At the DFT (LDA) level, Te_{i}× in Bi3SbTe6 (Cm, monoclinic) (30-atom supercell, elemental reference states) (remark: doubtful: it includes the strain energy of another functional's geometry) shows a defect formation energy of 1.02 eV.
At the DFT-PBEsol level, Ti_{Sr}× in SrTiO2Se (P4mm, tetragonal) (30-atom supercell, elemental reference states) shows a defect formation energy of 1.43 eV.
According to MACE-MPA-0+D3(BJ) (machine-learned potential), V_{Sn}× (site 1 of 2) in ordered Ge0.25Sn0.75O2 (P2/m, monoclinic) (48-atom supercell, elemental reference states) has a defect formation energy of 11.41 eV.
According to DFT-PBEsol, a neutral O vacancy (3-fold site) in BaPbZr2O6 (Amm2) (30-atom cell, from the pure elements) has a defect formation energy of 5.07 eV.
At the PET-MAD-S 1.6 (machine-learned potential) level, V_{Ge}× (next to 4 Si) in SnSi2Ge3 (P3m1, trigonal) (24-atom supercell, elemental reference states) shows a defect formation energy of 2.94 eV.
According to DFT-PBEsol, V_{O}× in MgNiO2 (R-3m, rhombohedral) (28-atom supercell, elemental reference states) has a defect formation energy of 4.02 eV.
According to DFT-PBE, V_{Sn}× (site 4 of 4) in ordered Si0.5Sn0.5 (P1, triclinic) (in the silicon-rich limit, using a cell of 32 atoms) (remark: doubtful: it includes the strain energy of another functional's geometry) has a defect formation energy of 0.26 eV.
According to SevenNet-l3i5 (machine-learned potential), H_{i}× in hcp lithium metal (P63/mmc, hexagonal) (48-atom supercell, elemental reference states) has a defect formation energy of -0.73 eV.
According to DFT-PBEsol, V_{Ga}× in hexagonal gallium(III) nitride (in the gallium-rich limit, using a cell of 36 atoms) has a defect formation energy of 7.54 eV.
At the PBE+D3 level, Sb_{i}× in GaAl5Sb6 (P3m1, trigonal) (36-atom supercell, elemental reference states) (remark: doubtful: it includes the strain energy of another functional's geometry) shows a defect formation energy of 3.31 eV.
According to r²SCAN+D3(BJ), P_{Ga}× (next to 4 As) in ordered In0.6Ga0.4P0.4As0.6 (R3m, rhombohedral) (30-atom supercell, elemental reference states) (remark: doubtful: it includes the strain energy of another functional's geometry) has a defect formation energy of 2.64 eV.
According to DFT-PBE, V_{Hg}× (next to 3 S and 1 Se) in ordered Hg0.4Zn0.6S0.4Se0.6 (Cm, monoclinic) (30-atom supercell, elemental reference states) (remark: doubtful: it includes the strain energy of another functional's geometry) has a defect formation energy of 1.30 eV.